Mg5S3Se2 (I-4m2, no. 119) / LDA / calculated direct band gap: 2.525 eV